DFT-PBEsol predicts that In₂Al₂ZnCdO₈ (space group Cm) has an atomic volume of 11.7 Å³ per atom.
DFT-PBEsol predicts that GaAl2N3 (space group P4/nmm) (-1.2% biaxial strain in the (110) plane) has an atomic volume of 8.6 Å³ per atom.
vdW-DF-cx gives Sc₂PBi (space group P6₃/mmc) (1.5 GPa) an atomic volume of 21.7 Å³ per atom.
DFT-PBEsol gives chalcopyrite SnCdP₂ an atomic volume of 25.1 Å³ per atom.